Calculated properties

Sn5Ge4Si3 (P3m1) was studied in r²SCAN+rVV10, where its calculated energy gap between occupied and unoccupied states equals 0.000 eV.